Calculated properties

| compound | symmetry | system | functional | remark | mean phonon-defect scattering rate (2 THz) [ns⁻¹] | mean phonon-defect scattering rate (3 THz) [ns⁻¹] | mean phonon-defect scattering rate (4 THz) [ns⁻¹] | mean phonon-defect scattering rate (6 THz) [ns⁻¹] | mean phonon-defect scattering rate (8 THz) [ns⁻¹] | mean phonon-defect scattering rate (12 THz) [ns⁻¹] |
|---|---|---|---|---|---|---|---|---|---|---|
| 4H-SiC | P63mc | P on C's site, 4H polytype, quasi-cubic (k) C site, charge +1, no free-carrier scattering, 1e20 defects/cm³ | PBEsol (partly with r2SCAN force constants) + T-matrix and Boltzmann transport | the same calculation in r2SCAN missed its lab check on dopants that give free carriers; the defect's scattering is probably a little low | 0.072 | 0.43 | 1.9 | 53 | 110 | 61 |